Computed values

Compound  Space group  System  Functional  Result
YScO3  Ibca  at 600 K  r2SCAN  lattice thermal conductivity along the a axis 4.1 W/mK; b-direction phonon thermal conductivity k_ph 4.0 W/mK; κ_L along c 3.6 W/mK
SiSe2  I4/mcm  electrons  HSE06+SOC  Seebeck coefficient α for a doping density of 1e+18/cm³ at 900 K -608 μV/K; Seebeck coefficient α for a doping density of 1e+19/cm³ at 900 K -412 μV/K; Seebeck coefficient α for a doping density of 1e+20/cm³ at 900 K -237 μV/K; Seebeck coefficient α for a doping density of 1e+21/cm³ at 900 K -126 μV/K
TlCl2  I41/a  -  r²SCAN+rVV10  single-axis rms displacement u_rms (Tl, 298 K) 0.200 angstrom; single-axis rms displacement u_rms (Cl, 298 K) 0.225 angstrom
Cs2CeI4Br2  C2/m  -  r²SCAN+rVV10  atomic volume 42.9 Å^3/atom